Ru2NiAgAl6 (Amm2) by r2SCAN+rVV10 → volume 13.8 Å³/atom
WMo2SiN2 (P4mm) by PET-OMat-S (machine-learned potential) → volume 11.8 Å³/atom
PtNiCu2Al6 (P3m1), +0.5% biaxial strain in the (0001) plane by EAM (force field) → volume 16.0 Å³/atom
Cd6Cu (R-3) by r2SCAN meta-GGA → volume 20.6 Å³/atom
Ag4Sn (C2/m) by GAM → volume 19.9 Å³/atom
BaSrZrS4 (I4mm) by SevenNet-l3i5 (machine-learned potential) → volume 27.6 Å³/atom
CdSnSSe (Pmm2), at 2 GPa by r2SCAN+rVV10 → volume 22.9 Å³/atom
UCo4Sn (F-43m), +1.5% uniaxial strain along [111] by HSE06 hybrid DFT → volume 13.5 Å³/atom